Within RPBE, a Ge dangling bond back-bonded to three Si atoms near the SiO2/relaxed Si0.75Ge0.25(001) interface (0.5 Å into the Si0.75Ge0.25 from interface 2, total charge 0, reaction: Ge• + H2O → Ge-OH + H) (remark: one path at one site in one model; the released atom ends up bonded, not free; an end point may not be fully relaxed; the products have a lower arrangement; not checked against measurements) is found to have a relative energy of the final state (zero: separated neutral dangling bond and H2O gas molecule) of 1.53 eV.